formula  space group  system  method  theoretical band gap [eV]  expt.
AsCu<sub>3</sub>KPRb<sub>2</sub>  R3m  -  LDA  1.30  -
HfN<sub>6</sub>VW<sub>4</sub>  P3m1  constrained to the HfTi<sub>4</sub>VN<sub>6</sub> lattice  HSE06  0.00  -
CdPbS<sub>3</sub>Sn  P3m1  (0001) in-plane biaxial strain of +0.75%  HSE06  0.92  -
Nb<sub>2</sub>O<sub>5</sub> (diniobium pentoxide)  C2/m  +3% [001] uniaxial strain  HSE12s  4.28  Nb2O5 (phase not stated): band gap = 3.4 eV (n-type)
Ir<sub>2</sub>Lu  Fd-3m  -  rMS-RPBEl  0.00  band gap = 0 eV (C15, a metal, no gap)
AgCoGaZn  F-43m  -  PBEsol  0.00  -
Be<sub>2</sub>KLiSb<sub>2</sub>  P-3m1  constrained to the KLiBe<sub>2</sub>As<sub>2</sub> lattice  MN12-SX  0.00  -
Ag<sub>2</sub>C<sub>6</sub>CuK<sub>3</sub>  C2/m  -  HSE06  3.16  -